{"formula": "Sc2Si", "sg": "P4/nmm", "xc": "r2SCAN meta-GGA", "computed energy band gap [eV]": 0.00}
{"formula": "MgBi2", "sg": "Cmcm", "xc": "r2SCAN+rVV10", "n(Bi 6s) per atom summed over filled states": 1.9, "occupied Bi 6s band centre relative to EF [eV]": -11.10, "n(Bi 6p) per atom summed over filled states": 3.6, "occupied Bi 6p band centre relative to EF [eV]": -2.89}